RPBE//rev-vdW-DF2 run on SiH4 adsorbate on Mo(111) (remark: the same calculation in rev-vdW-DF2 missed its lab check on binding energies; some starts fell apart, so it may be short-lived) finished: harmonic ΔG_ads at 200 °C, 10 Pa = 0.17 eV, harmonic ΔG_ads at 300 °C, 10 Pa = 0.38 eV, harmonic ΔG_ads at 400 °C, 10 Pa = 0.59 eV